Calculated properties

Task: estimate the r2SCAN meta-GGA result for InAlS2 (space group C2/c).
Answer: average electron effective mass 0.21 m_0